DFT results

A surface Rh atom (bonded to 9 Rh, and to Zn of the adsorbate; level with the adsorbate-free surface's top heavy atom; one of 3 alike) beside the adsorbed product of the step ZnEt2 → ZnEt* + Et* on clean Rh(111) (surface concentration Γ = 1.01 nm⁻²) was studied in PBEsol ΔSCF on r²SCAN+rVV10 geometries (remark: its lab check passed, but had no case like this; the product may have lower forms), where its rhodium 3d5/2 electron binding energy below the Fermi level after calibration against a single experimental peak equals 306.79 eV and its Rh 3d5/2 binding energy shift relative to the substrate peak equals -0.42 eV.